MoGeAs (P4/nmm) (in the NbGeAs lattice) was studied in HSE06 hybrid DFT, where its density of states within about 0.2 eV of the Fermi level equals 0.507 states/eV per atom. Within r²SCAN+rVV10, NbRuIrCo intermetallic (Pmmm) (ε$_{biax}$ = -0.8% in the (001) plane) is found to have a density of states within about 0.2 eV of the Fermi level of 0.773 states/eV per atom, a mean Fermi velocity of 4.295 10⁵ m/s, an energy relative to the unstrained cell of 2.648 meV/atom and a mean in-plane stress, positive in tension of -3.936 GPa. AgPtCu intermetallic (P4/nmm) (in the CoPtCu lattice) was studied in r²SCAN-L, where its density of states within about 0.2 eV of the Fermi level equals 0.325 states/eV per atom. Within DFT (PBEsol), Ca2AuCuP2 (P-6m2) is found to have a density of states within about 0.2 eV of the Fermi level of 0.227 states/eV per atom, a shear modulus (Hill average) of 43.16 GPa, a Young's modulus (Hill average) of 109.5 GPa, an elastic constant C11 of 179.5 GPa, an elastic constant C12 of 73.42 GPa and an elastic constant C13 of 43.36 GPa.